First-principles data

r2SCAN gives the (001) surface of Mg5Ru in C2/m a surface energy γ of 0.81 J m-2. r2SCAN gives the (118) surface of Sc2GaSn3 in I41/amd a surface energy γ of 0.91 J m-2.